{"compound": "Ba-substituted Pbca ZrO2 (antipolar orthorhombic), Ba/(all cations) = 3.12%, compensating O vacancy site fraction = 1.56%", "system": "0% biaxial strain relative to the polar phase's (001) plane, lowest-energy orientation for this phase, one Zr31BaO63 SQS cell", "method": "DFT (PBEsol)", "remark": "not checked against measurements", "pseudocubic short-axis length [Å]": 5.052, "length of the middle pseudocubic axis [Å]": 5.092, "longest pseudocubic lattice parameter [Å]": 5.276}